Simulation summary

Compound	Space group	Method	Result
VPdAu	C2/c	r2SCAN	theoretical band gap 0.00 eV
NaAg(NO3)F	P212121	r2SCAN	modulus of elasticity in shear 9 GPa; elastic modulus 25 GPa
RuHfZnO6	P321	r2SCAN	crystal density 7.35 g/cm³; decomposition energy (negative if stable) 111 meV/atom; cohesive energy per atom 5.40 eV per atom; N(E_F) 0.26 per eV per atom
YCo2Al2B	P4/mmm	r2SCAN	bulk modulus B_0 136 GPa